DFT results

We ran r2SCAN+SOC on a sheet of Ge2Te3 in P-31m (1 layer) and found that its work function is 5.08 eV.
When orthorhombic W2B3(100) surface in Imm2, #44 (4.5 Å slab) is calculated with r2SCAN+SOC, the work function is 5.03 eV.
We ran LDA on the (010) surface of Sc6Se5S in C2/m (11.4 Å film) and found that its work function is 3.37 eV.
When rhombohedral InRh2Ba(10-10) surface in R-3m, #166 (5.3 Å slab) is calculated with r2SCAN, the work function is 2.59 eV.
We ran PBEsol on tetragonal Zn2CoSc3(110) surface in P4/mmm, #123 (6.8 Å slab) and found that its work function is 3.75 eV.
We ran r2SCAN on rhombohedral NiCo2Fe(11-20) surface in R3m, #160 (4.9 Å slab) and found that its work function is 4.33 eV.
When the (100) surface of Co2AgCu in I4/mmm (3.6 Å film) is calculated with HISS (remark: doubtful), the work function is 4.29 eV.
When orthorhombic Sc3SeS2(100) surface in Immm, #71 (5.5 Å slab) is calculated with HSE12s, the work function is 2.75 eV.
When rhombohedral Ni5PdCo2(11-20) surface in R3m, #160 (5.0 Å slab) is calculated with PBEsol, the work function is 4.59 eV.
When trigonal InCuPd2(11-20) surface in P3m1, #156 (5.8 Å slab) is calculated with HISS (remark: doubtful), the work function is 4.38 eV.
When hexagonal WNiP2(10-10) surface in P63/mmc, #194 (5.7 Å slab) is calculated with r2SCAN+rVV10, the work function is 5.03 eV.
When a (110) slab of Al2Ru3W (thickness ≈ 8 Å, indexed as {110} in the underlying cubic cell, Ga substituted for the outermost Al) is calculated with PBEsol, the work function is 4.87 eV.
We ran r2SCAN on a (100) slab of Ag4Mg2Sr (slab thickness of about 11 Å, indexed in the ordered cell, Ag atoms nearest the surface replaced with Pd) and found that its work function is 3.99 eV.
We ran r2SCAN on tetragonal Cu4Au5Ge(110) surface in P4/mmm, #123 (4.4 Å slab) and found that its work function is 4.92 eV.
When monoclinic Al2Ni3Co2(100) surface in C2/m, #12 (3.7 Å slab) is calculated with r2SCAN, the work function is 4.25 eV.
We ran PBEsol on a (001) slab of indium monoselenide (roughly 9 Å in thickness, outermost In sites occupied by Pb) and found that its work function is 3.45 eV.